Simulation summary

Calculations on the etch step (*Si)SiH2Cl → *SiCl + SiH2(g) (SiH2 leaving) on Si(111) with a monolayer of H (one on each outermost Si atom) (supercell cross-section 1.15 nm²) with r2SCAN+rVV10 (remark: its k-points omit Γ, so the gap may be too wide) yield a highest occupied level of the slab (before the step, relative to vacuum) of -5.23 eV, a lowest unoccupied level of the slab (before the step, relative to vacuum) of -3.79 eV, a highest occupied level of the slab (after the step, with any gaseous product gone, relative to vacuum) of -5.25 eV and a lowest unoccupied level of the slab (after the step, with any gaseous product gone, relative to vacuum) of -3.83 eV.
Calculations on a full inhibitor layer of 1,2,4-triazole (bound by triazole + OH* → C2H2N3* + H2O) on amorphous SiO$_2$ surface with an OH density of 4.1 nm⁻² (lateral cell area 1.45 nm², 3.4 molecules per square nanometre) with r2SCAN+rVV10 (remark: one patch of a glass that a learned potential made; the full layer is unfavourable at 200 °C and 100 Pa; the slab has a lower form; this layer may not form) yield a highest occupied level of the slab (relative to vacuum) of -7.38 eV and a lowest unoccupied level of the slab (relative to vacuum) of -2.45 eV.